With r2SCAN (VASP, relaxed), we obtain for the P-doped a-Ti0.50(Si,Ge)0.50/Si0.5Ge0.5 contact (sample 4, dopant on Ge site 3 in plane 3, with 1 Ge and 3 Si neighbors) a dopant segregation energy referenced to the bulk of -0.734 eV, a ΔΦBn of -0.292 eV and a dopant-induced volume change ΔV of -1.11 Å³.
With r2SCAN (VASP, relaxed, force limit: 0.01, spin orbit: False), we obtain for Sn for Si in plane 4 (site 1, with 4 Si as neighbours) at a contact of amorphous Zr0.50Si0.50 on Si, sample 2 a dopant segregation energy referenced to the bulk of 0.109 eV, a ΔΦBn of -0.0194 eV and a dopant-induced volume change ΔV of 7.19 Å³.
Calculations on an amorphous Ti0.50Si0.50 contact on Si (sample 1) with B in place of the Si atom at site 4 in the film (adjacent to 7 Ti and 2 Si) with r2SCAN (VASP, relaxed) yield a dopant segregation energy referenced to the bulk of -1.08 eV, a ΔΦBn of -0.116 eV and a dopant-induced volume change ΔV of -12.7 Å³.
With r2SCAN (VASP, relaxed), we obtain for the Ga-on-Si defect in atomic layer 4 (site 1, next to 4 Si atoms) of the Si/amorphous Ti0.50Si0.50 junction, sample 6 a dopant segregation energy referenced to the bulk of -0.377 eV, a ΔΦBn of 0.667 eV and a dopant-induced volume change ΔV of 1.47 Å³.
Calculations on the Se-on-Si defect in atomic layer 3 (site 4, next to 4 Si atoms) of the Si/amorphous Ti0.50Si0.50 junction, sample 14 with r2SCAN (VASP, relaxed) yield a dopant segregation energy referenced to the bulk of -1.69 eV, a ΔΦBn of -0.338 eV and a dopant-induced volume change ΔV of 8.05 Å³.
With HSE06 with spin–orbit coupling, we obtain for S substituting for Si in the film (site 1, 2 Ti and 2 Si neighbors) of the amorphous Ti0.50Si0.50/Si contact (wide sample 9) a dopant segregation energy referenced to the bulk of -2.34 eV and a ΔΦBn of -0.127 eV.
With r2SCAN (VASP, relaxed), we obtain for a substitutional Se dopant on the Si site with 4 Ti and 3 Si neighbours (site 1) in an amorphous Ti0.50(Si,Ge)0.50 contact layer on Si0.5Ge0.5 (sample 4) a dopant segregation energy referenced to the bulk of -2.14 eV, a ΔΦBn of 0.0825 eV and a dopant-induced volume change ΔV of 7.29 Å³.
With r2SCAN (VASP, relaxed, spin orbit: False), we obtain for the Sb-doped a-Ti0.50(Si,Ge)0.50/Si0.5Ge0.5 contact (sample 2, dopant on Ge site 3 in plane 4, with 1 Ge and 3 Si neighbors) a dopant segregation energy referenced to the bulk of -0.308 eV, a ΔΦBn of -0.481 eV and a dopant-induced volume change ΔV of 8.63 Å³.
Calculations on the P-on-Si defect in atomic layer 5 (site 1, next to 4 Si atoms) of the Si/amorphous Ti0.50Si0.50 junction, sample 3 with r2SCAN (VASP, relaxed) yield a dopant segregation energy referenced to the bulk of 0.0415 eV, a ΔΦBn of -0.415 eV and a dopant-induced volume change ΔV of 0.672 Å³.
Calculations on the In-on-Si defect in atomic layer 4 (site 1, next to 4 Si atoms) of the Si/amorphous Mo0.33Si0.67 junction, sample 4 with r2SCAN (VASP, relaxed, spin orbit: False) yield a dopant segregation energy referenced to the bulk of -0.244 eV, a ΔΦBn of 0.367 eV and a dopant-induced volume change ΔV of 4.26 Å³.
Calculations on S substituted for Ge in an amorphous Ti0.50(Si,Ge)0.50 contact layer on Si0.5Ge0.5 (wide sample 7, site 15, 5 Ti and 1 Ge neighbors) with PET-MAD (a learned potential, unrelaxed) yield a dopant segregation energy referenced to the bulk of -2.40 eV.
With PET-MAD (a learned potential, unrelaxed), we obtain for substitutional As at Ge site 17, coordinated by 5 Ti, 1 Ge and 3 Si, on the film side of the a-Ti0.50(Si,Ge)0.50/Si0.5Ge0.5 interface (wide sample 3) a dopant segregation energy referenced to the bulk of -0.651 eV.
With r2SCAN (VASP, unrelaxed), we obtain for B for Si in plane 4 (site 1, with 2 Ge and 2 Si as neighbours) at a contact of amorphous Ti0.50(Si,Ge)0.50 on Si0.5Ge0.5, sample 14 a dopant segregation energy referenced to the bulk of -0.312 eV and a ΔΦBn of 0.694 eV.
With HSE06 (our DFT code, unrelaxed), we obtain for P for Si in plane 2 (site 4, with 4 Si as neighbours) at a contact of amorphous Pt0.50Si0.50 on Si, sample 2 a dopant segregation energy referenced to the bulk of -0.925 eV and a ΔΦBn of -0.520 eV.
Calculations on In for Si in the film (site 7, with 4 Ti, 2 Ge and 2 Si as neighbours) at a contact of amorphous Ti0.33(Si,Ge)0.67 on Si0.5Ge0.5, sample 4 with r2SCAN (VASP, relaxed) yield a dopant segregation energy referenced to the bulk of -0.869 eV, a ΔΦBn of -0.0155 eV and a dopant-induced volume change ΔV of 7.30 Å³.
With HSE06 with spin–orbit coupling, we obtain for an amorphous Ti0.62Si0.38 contact on Si (sample 2) with Sn in place of the Si atom at site 11 in the film (adjacent to 6 Ti and 2 Si) a dopant segregation energy referenced to the bulk of 0.526 eV and a ΔΦBn of 0.0158 eV.
With PET-MAD (a learned potential, unrelaxed), we obtain for substitutional Ga on Si site 1 (2 Ge and 2 Si neighbors) in layer 1 of the a-Ti0.50(Si,Ge)0.50/Si0.5Ge0.5 interface (sample 13) a dopant segregation energy referenced to the bulk of 0.113 eV.
With PET-MAD (a learned potential, unrelaxed), we obtain for the Sb-on-Si defect in atomic layer 2 (site 1, next to 4 Si atoms) of the Si/amorphous Ni0.50Si0.50 junction, sample 3 a dopant segregation energy referenced to the bulk of -0.128 eV.
Calculations on the Sn-on-Si defect in atomic layer 2 (site 1, next to 4 Si atoms) of the Si/amorphous Pt0.50Si0.50 junction, sample 2 with HSE06 with spin–orbit coupling yield a dopant segregation energy referenced to the bulk of -0.0417 eV and a ΔΦBn of -0.114 eV.
With PET-MAD (a learned potential, unrelaxed), we obtain for the In-on-Si defect in atomic layer 3 (site 4, next to 4 Si atoms) of the Si/amorphous Ti0.50Si0.50 junction, sample 19 a dopant segregation energy referenced to the bulk of -0.464 eV.
With PET-MAD (a learned potential, unrelaxed), we obtain for Al for Ge in plane 3 (site 3, with 3 Ge and 1 Si as neighbours) at a contact of amorphous Ti0.33(Si,Ge)0.67 on Si0.5Ge0.5, sample 4 a dopant segregation energy referenced to the bulk of -0.496 eV.
With r2SCAN (VASP, unrelaxed), we obtain for Sn for Si in plane 1 (site 1, with 3 Ti, 2 Ge and 1 Si as neighbours) at a contact of amorphous Ti0.62(Si,Ge)0.38 on Si0.5Ge0.5, sample 3 a dopant segregation energy referenced to the bulk of -0.411 eV and a ΔΦBn of -0.012 eV.
Calculations on Sb for Si in plane 5 (site 1, with 4 Si as neighbours) at a contact of amorphous Co0.50Si0.50 on Si, sample 2 with HSE06 (VASP, unrelaxed) yield a dopant segregation energy referenced to the bulk of -0.586 eV and a ΔΦBn of -1.57 eV.
Calculations on the Sb-on-Ge defect in atomic layer 4 (site 1, next to 4 Ge atoms) of the Ge/amorphous Ti0.50Ge0.50 junction, sample 1 with r2SCAN (VASP, relaxed) yield a dopant segregation energy referenced to the bulk of -0.292 eV, a ΔΦBn of -0.631 eV and a dopant-induced volume change ΔV of 9.00 Å³.